First-principles data

LAK ΔSCF on r2SCAN geometries run on Ga-Zn-O in the amorphous phase (Ga:Zn at. ratio 1:1), O atom (neighbours Ga at 1.81 Å (which has 4 O), Ga at 1.83 Å (4 O), Zn at 2.04 Å (4 O); 2.28 Å from the defect) at an O vacancy (charge +2; the missing O was bonded to 1 Ga and 3 Zn; nearest metals Zn at 2.0 Å, Zn at 2.3 Å, Zn at 2.5 Å, Ga at 3.2 Å and Ga at 3.2 Å) (remark: not checked against measurements; a learned potential made the glass; includes a lasting rearrangement of the glass; without the cell's charged background, about 0.2 eV higher per unit of positive charge) finished: E_B(O 1s) − ⟨E_B(O 1s, defect-free film)⟩ = 0.74 eV
r2SCAN ΔSCF run on zircon (ZrSiO4), H(i)-H(i) associate, charge 0, atom: O with 1 Si at 1.62 Å and 2 Zr at 2.23 to 2.29 Å, 1.9 Å from the defect (remark: such values missed their lab check) finished: O 1s core-level shift relative to the perfect crystal = -0.37 eV, initial-state term of ΔE_B(O 1s) (defective minus perfect crystal) = -0.33 eV, final-state relaxation contribution to the O 1s BE shift from the perfect-lattice value = -0.04 eV
HSE06 ΔSCF on r2SCAN geometries run on monoclinic ZrO2 in P21/c, interstitial Zr, charge 0, atom: O with 4 Zr at 2.14 to 2.22 Å, 2.2 Å from the defect (remark: such values missed their lab check) finished: O 1s binding energy shift with respect to the corresponding site in the pristine bulk = 0.11 eV, O 1s BE shift referenced to the mean over O sites in the pristine host = -0.14 eV
r2SCAN ΔSCF on r2SCAN+rVV10 geometries run on Ir(111) slab with a p(2×2) array of O adatoms in threefold fcc positions (¼ monolayer), O atom (bonded to 2 H, and to Ir of the surface) of intact adsorbed H2O, coverage 0.98 per nm² (remark: not checked against measurements) finished: O 1s chemical shift from oxygen bonded to 2 H in the free H2O molecule, vacuum-referenced by adding the adsorbate-free surface's work function = -0.69 eV, initial-state (IS) shift of the O 1s core-electron binding energy from that of O attached to 2 H in gaseous H2O, corrected by adding the adsorbate-free surface's work function = 3.03 eV, O 1s binding-energy shift due to final-state effects, relative to oxygen bonded to 2 hydrogen atoms in gaseous H2O, after adding the work function of the surface without adsorbates = -3.72 eV
LAK ΔSCF on r2SCAN geometries run on amorphous InGaZnO4 (a-InGaZnO4), O atom (of a hydroxyl; neighbours Zn at 2.02 Å (which has 3 O), Zn at 2.14 Å (5 O), In at 2.37 Å (6 O); H at 0.966 Å; 0.97 Å from the defect) at interstitial H (charge -1; as a hydroxyl; nearest metals Zn at 2.5 Å, Ga at 2.7 Å, Zn at 2.7 Å, In at 2.8 Å and Zn at 2.8 Å) (remark: a learned potential made the glass; metals trap two of the electrons, and in HSE06 such forms are almost never as stable as charge +1; includes a lasting rearrangement of the glass; without the cell's charged background, about 0.2 eV higher per unit of positive charge) finished: E_B(O 1s) − ⟨E_B(O 1s, defect-free film)⟩ = 1.13 eV
r2SCAN ΔSCF run on In-Zn-O in the amorphous phase (In:Zn at. ratio 5:1), O atom (neighbours In at 2.01 Å (which has 5 O), In at 2.08 Å (5 O), In at 2.09 Å (6 O)), defect-free, quenched sample 1 (remark: not checked against measurements; a learned potential made the glass) finished: E_B(O 1s) − ⟨E_B(O 1s, defect-free film)⟩ = 0.31 eV
LAK ΔSCF on r2SCAN geometries run on In-Zn-O in the amorphous phase (In:Zn at. ratio 1:3), O atom (of a hydroxyl; neighbours Zn at 1.94 Å (which has 4 O), Zn at 2.07 Å (4 O), In at 2.38 Å (6 O); H at 0.973 Å; 0.97 Å from the defect) at interstitial H (charge -1; as a hydroxyl; nearest metals In at 2.4 Å, Zn at 2.5 Å, Zn at 2.6 Å, Zn at 2.8 Å and Zn at 2.9 Å) (remark: a learned potential made the glass; it may ionize in a larger cell; metals trap two of the electrons, and in HSE06 such forms are almost never as stable as charge +1; includes a lasting rearrangement of the glass; without the cell's charged background, about 0.2 eV higher per unit of positive charge) finished: E_B(O 1s) − ⟨E_B(O 1s, defect-free film)⟩ = 1.40 eV
HSE06 ΔSCF run on Al2O3 on Al0.25Ga0.75N(0001), O atom (bonded to 3 Al at 1.78 to 1.93 Å; 3.0 Å from the defect's centre; 5.3 Å into the amorphous Al2O3 from the interface at the Ga face (0001) of Al0.25Ga0.75N) at an O vacancy (charge +1; spin moment 1 μB; 4.8 Å into the amorphous Al2O3 from the interface at the Ga face (0001) of Al0.25Ga0.75N) in a stack (remark: atoms' shifts narrowly missed their lab check; one small model of the interface; the glass has partly ordered; the mean of any spin-split line; atoms move off their sites) finished: E_B − ⟨E_B⟩ for O 1s (average taken inside the amorphous Al2O3 without the defect) = 0.62 eV
LAK ΔSCF on r2SCAN geometries run on amorphous HfO2 between TiN(001) electrodes with 5.2 more O per nm², O atom (bonded to 3 Hf at 2.05 to 2.09 Å; 4.1 Å into the amorphous HfO2 from the electrode's outer plane) in a stack (remark: atoms' shifts narrowly missed their lab check; one small model of the interface; the stack has a lower, rebuilt form; the shift's zero is unsure by a few tenths of an eV) finished: oxygen 1s binding energy minus its average over the amorphous HfO2 region 3 to 5.5 Å away from the metal = -0.11 eV
HSE06 ΔSCF on r2SCAN geometries run on sapphire (Al2O3), Ni(Al), charge +1, atom: O with 1 Ni at 1.88 Å and 3 Al at 1.88 to 2.03 Å, 1.9 Å from the defect (remark: such values missed their lab check) finished: O 1s core-level shift relative to the perfect crystal = 0.38 eV
r2SCAN ΔSCF on HSE06 geometries run on nitrided SiO2/Si(001), O atom (bonded to 2 Si at 1.62 to 1.65 Å with an angle of 153°; 3.1 Å from the defect's centre; 0.9 Å into the amorphous SiO2 from the interface) at an N dangling bond (backed by two Si) with S in place of the N (charge 0; 2.1 Å into the amorphous SiO2 from the interface) in a stack (remark: atoms' shifts narrowly missed their lab check; one small model of the interface) finished: O 1s CLS vs. the same atom with the defect absent = 0.13 eV
HSE06 ΔSCF run on a-HfO2 on a-SiO2 (model 2), O atom (bonded to 1 Si at 1.65 Å and 2 Hf at 2.01 to 2.28 Å; 0.5 Å into the amorphous HfO2 from the interface) in a stack (remark: atoms' shifts narrowly missed their lab check; one small model of the interface) finished: oxygen 1s binding energy minus its average over the interior of the amorphous HfO2 layer = 1.26 eV
r2SCAN ΔSCF on HSE06 geometries run on Al2O3/SiO2 on Si(001), O atom (bonded to 2 Si at 1.61 to 1.65 Å with an angle of 138°; 3.4 Å from the defect's centre; 0.8 Å into the amorphous SiO2 from the Si/SiO2 interface at the channel's lower face) at a Si dangling bond (backed by three Si) (charge 0; spin moment 1 μB; 0.7 Å into the Si from the Si/SiO2 interface at the channel's lower face) in a stack (remark: atoms' shifts narrowly missed their lab check; one small model of the interface; the mean of any spin-split line) finished: O 1s CLS vs. the same atom with the defect absent = -0.02 eV
LAK ΔSCF on r2SCAN geometries run on amorphous In-Ga-Zn oxide (In:Ga:Zn = 4:2:3), O atom (of a hydroxyl; neighbours Ga at 1.95 Å (which has 3 O), Zn at 2.26 Å (4 O), In at 2.35 Å (5 O); H at 1.022 Å; 1.02 Å from the defect) at interstitial H (charge -1; as a hydroxyl; nearest metals Zn at 2.3 Å, Ga at 2.3 Å, Zn at 2.6 Å, Zn at 2.7 Å and In at 2.7 Å) (remark: a learned potential made the glass; metals trap two of the electrons, and in HSE06 such forms are almost never as stable as charge +1; without the cell's charged background, about 0.2 eV higher per unit of positive charge) finished: E_B(O 1s) − ⟨E_B(O 1s, defect-free film)⟩ = 0.76 eV
LAK ΔSCF on r2SCAN geometries run on a-In–Ga–Zn–O with cation ratio In:Ga:Zn = 3:1:1, O atom (of a hydroxyl; neighbours Zn at 1.97 Å (which has 4 O), In at 2.20 Å (6 O); H at 0.988 Å; 0.99 Å from the defect) at interstitial H (charge +1; as a hydroxyl; nearest metals Zn at 2.4 Å, In at 2.6 Å, Ga at 2.7 Å, In at 3.1 Å and In at 3.1 Å) (remark: a learned potential made the glass; without the cell's charged background, about 0.2 eV higher per unit of positive charge) finished: E_B(O 1s) − ⟨E_B(O 1s, defect-free film)⟩ = 0.75 eV
HSE06 ΔSCF on r2SCAN geometries run on wurtzite BeO in P63mc, F on O's site next to interstitial H, charge 0, atom: O with 4 Be at 1.63 to 1.67 Å, 2.7 Å from the defect (remark: such values missed their lab check) finished: O 1s core-level shift relative to the perfect crystal = 0.18 eV
PBEsol ΔSCF on r2SCAN+rVV10 geometries run on clean InP(110) slab, O atom (bonded to C, and to In of the surface) of intact adsorbed acetic acid, coverage 0.68 per nm² (remark: not checked against measurements; less sure, as electrons probably drifted into a level that the hole pulls down) finished: O 1s core-electron binding energy shift (ΔCEBE) relative to O bound to C in an isolated AcOH molecule = -0.70 eV
PBEsol ΔSCF on r2SCAN+rVV10 geometries run on hydroxylated monoclinic HfO2(-111), with 2.3 terminal OH and 2.3 bridging OH per nm², O atom (bonded to Mo, and to Hf of the surface) of intact adsorbed MoO2Cl2, coverage 0.76 per nm² (remark: not checked against measurements) finished: O 1s core-electron binding energy shift (ΔCEBE) relative to O bound to Mo in an isolated MoO2Cl2 molecule = -2.47 eV
r2SCAN ΔSCF on HSE06 geometries run on amorphous Al2O3 on β-Ga2O3(-201), O atom (bonded to 4 Ga at 1.91 to 2.11 Å; 5.9 Å into the β-Ga2O3 from the interface) in a stack (remark: atoms' shifts narrowly missed their lab check; one small model of the interface; the glass has partly ordered) finished: O 1s core-electron binding energy (CEBE) minus its mean inside the β-Ga2O3 = 0.02 eV
LAK ΔSCF on r2SCAN geometries run on W(001)/orthorhombic Hf0.5Zr0.5O2/W(001) stack, O atom (bonded to 1 W at 1.96 Å and 2 Zr at 2.07 to 2.14 Å; 1.9 Å into the orthorhombic Hf0.5Zr0.5O2 from the electrode's outer plane that the polarization points away from) in a stack (remark: atoms' shifts narrowly missed their lab check; one small model of the interface; the shift's zero is unsure by a few tenths of an eV) finished: shift in oxygen 1s binding energy from the average for orthorhombic-phase Hf0.5Zr0.5O2 lying 3 to 5.5 Å from the metal electrode = -0.45 eV
HSE06 ΔSCF on r2SCAN geometries run on a-In–Ga–Zn–O with cation ratio In:Ga:Zn = 4:1:1, O atom (neighbours Zn at 2.01 Å (which has 4 O), In at 2.16 Å (6 O), In at 2.17 Å (7 O), In at 2.44 Å (6 O)), defect-free, quenched sample 4 (remark: not checked against measurements; a learned potential made the glass) finished: E_B(O 1s) − ⟨E_B(O 1s, defect-free film)⟩ = -0.44 eV
PBEsol ΔSCF on r2SCAN geometries run on anatase TiO2 in I41/amd, tetragonal, Mg(Ti), charge -2, atom: O with 2 Ti at 1.86 to 1.87 Å and 1 Mg at 2.10 Å, 2.1 Å from the defect (remark: such values missed their lab check) finished: O 1s core-level shift relative to the perfect crystal = -0.40 eV
r2SCAN ΔSCF on r2SCAN+rVV10 geometries run on bare (111)-oriented copper surface, O atom (bonded to C, and to Cu of the surface) of intact adsorbed EtCOOH, coverage 1.14 per nm² (remark: not checked against measurements) finished: core-level O 1s binding-energy shift (relative to O bonded to C in gaseous EtCOOH, after adding the adsorbate-free surface's work function) = -0.98 eV, initial-state part of the O 1s shift (relative to O bonded to C in gaseous EtCOOH, after adding the adsorbate-free surface's work function) = 1.88 eV, final-state (screening) part of the O 1s shift (relative to O bonded to C in gaseous EtCOOH, after adding the adsorbate-free surface's work function) = -2.86 eV
LAK ΔSCF on r2SCAN geometries run on a-In–Ga–Zn–O with cation ratio In:Ga:Zn = 1:3:6, O atom (neighbours Ga at 1.89 Å (which has 4 O), Ga at 1.91 Å (4 O), Zn at 2.06 Å (5 O), Zn at 2.11 Å (4 O)), defect-free, quenched sample 1 (remark: not checked against measurements; a learned potential made the glass) finished: E_B(O 1s) − ⟨E_B(O 1s, defect-free film)⟩ = 0.58 eV